Simulation summary

| Formula | Space group | System | Theory | Remark | Result |
|---|---|---|---|---|---|
| In4AlPSb4 | Imm2 | (100) slab, 6.7-Å-thick slab | r2SCAN | - | E_vac − E_VBM 5.0 eV |
| TiNbTe | P4/nmm | - | r²SCAN+D3(BJ) | - | cell volume per atom 21 A^3/atom |
| CdZn3Se2Te2 | Cm | - | r²SCAN+D3(BJ) | - | cell volume per atom 27 A^3/atom |
| Y6PbGeC2 | Fm-3m | - | SCAN | doubtful: it includes the strain energy of another functional's geometry | heat of formation -0.7 eV per atom |
| Ti3Ag | P4/nmm | (100) slab, 5.7-Å-thick slab | PET-OMAD-S (machine-learned potential) | doubtful: the cells may differ in a second way, such as a distortion that only some of them made, so their differences needn't come from the stated change | surface energy 1.9 J m⁻² |
| MgV2O2F8 | - | v(V) (q = 0) defect in a sheet, periodic cell with 26 atoms | PBEsol | - | total spin moment per cell 1 Bohr magnetons; maximum site-projected spin moment 0.356 Bohr magnetons |
| Sn2Ge3C | Imm2 | (100) slab, 5.8-Å-thick slab | HISS | doubtful: it includes the strain energy of another functional's geometry | surface energy 0.8 J m⁻² |
| CaMnCl4 | - | Cr substituting for Mn in a sheet, 1 in 6 | HSE06 | - | E_vac − E_VBM 7.1 eV |
| Co3Cu | R-3m | - | PBEsol | without LO-TO splitting | highest-frequency Γ mode without LO–TO splitting 291 1/cm |
| MoGe2O6 | C2/c | (001) surface, 7.9 Å film | r2SCAN | - | computed E_g 0.0 eV |
| Sr4N2BrI | R-3m | - | HSEsol | - | computed largest spacing between adjacent energy levels near the Fermi level 2.828 eV; computed E_LUMO − E_HOMO 2.828 eV |
| Hf6ZnSn2 | P-62m | (10-10) slab, 19.8-Å-thick slab | HSE06 | - | computed E_g 0.0 eV |